DFT results

[GGA-PBEsol] InCuO (P-42m): cell volume per atom = 17 Å3/atom
[GGA-PBE] orthorhombic NbZrHfN3 (#44), (100)-plane biaxial strain: +2.25%: cell volume per atom = 12 Å3/atom